Computed values

## monoclinic Al2 In1 N6 Sc3 (Cm)
DFT-PBEsol results
mean electron mass: 0.42 electron masses

## hexagonal B1 N1 (P6̄m2), nanosheet, 1L
rev-vdW-DF2 results
remark: doubtful
mean electron mass: 0.96 electron masses